## gallium(III) antimonide (GaSb) (F-43m), compressed along the [111] axis, cell otherwise free to relax
r²SCAN results
remark: past the first instability in r2SCAN
transverse strain (perpendicular to the load and to [1-10], at 16% compressive strain): 4.7 %
transverse strain (perpendicular to the load and to [1-10], at 18% compressive strain): 5.4 %
transverse strain (perpendicular to the load and to [1-10], at 20% compressive strain): 6.4 %